Simulation summary

[PET-OMat-S (machine-learned potential)] Nb4W5Mo (space group P4/mmm, tetragonal), uniaxially strained by -0.8% along [100]: strain-induced change in total energy = 0.890 meV atom⁻¹, uniaxial stress (tension positive) = -2.139 GPa
[rVV10] SrSb4O6Br2 (space group I4/mmm, tetragonal), -1.5% biaxial strain parallel to (001): strain-induced change in total energy = 4.565 meV atom⁻¹, average in-plane stress (tensile positive) = -2.652 GPa
[LDA+U] tetragonal BaTiO3 (space group P4mm), +5.4% shear strain between [100] and [001] (remark: doubtful): strain-induced change in total energy = 14.77 meV atom⁻¹, τ_shear = 7.054 GPa
[WC] PtZn7 (space group Fm-3m, cubic), +0.5% biaxial strain parallel to (110) (remark: doubtful: the k-mesh, or the interpolation on it, may be too coarse): strain-induced change in total energy = 0.288 meV atom⁻¹, average in-plane stress (tensile positive) = 0.703 GPa